PET-OMat-S (machine-learned potential) predicts that BaScTe3 in C2/m (remark: doubtful: it relaxed to a cell whose proportions differ from the given one's by over 8%) has a mean atomic volume of 39.4 Å³/atom.
HSE06 predicts that ZrPdSn in P6₃mc has a calculated E_gap of 0.00 eV.
HSE06 gives ZnHg₂Te₃ in I4̄m2 a calculated E_gap of 0.55 eV.
PET-OMat-S+D3(BJ) (machine-learned potential) predicts that Sn₂PtS₃Se₃ in P3m1 (+2.4% uniaxial strain along [0001]) has an E(ε) − E(0) of 1.141 meV per atom and a uniaxial tensile stress (negative in compression) of 0.649 GPa.
PET-MAD-S 1.6 (machine-learned potential) predicts that Ga₄PAs₃ in R3m has a ΔHf of -0.46 eV atom⁻¹.
mBEEF predicts that TiNiAl2 in P4/mmm has a mean atomic volume of 13.8 Å³/atom.
rVV10 predicts that Hg₂Te₂Se₃S in Cm (-1.5% biaxial strain in the (001) plane) has an E(ε) − E(0) of 3.859 meV per atom and a ⟨σ∥⟩ (tension positive) of -1.514 GPa.
As measured, unstrained AgInTe2 (I-42d) has a band gap of 0.99 eV (300 K, indirect, absorption). DD-r2SCANH gives silver indium telluride (AgInTe₂) in I4̄2m (-0.5% biaxial strain in the (110) plane) a calculated E_gap of 1.93 eV.